DFT results

## RbKOsO2F4 in Cm, at 4 GPa
HSE06 results
maximum first-shell bond length around potassium: 3.175 Å
volume change: -10.85 %

## K2AuCuSe2 in C2/m, -1.5% biaxial strain in the (010) plane
HSE06 results
maximum first-shell bond length around potassium: 3.637 Å
out-of-plane strain normal to (010): 0.999 %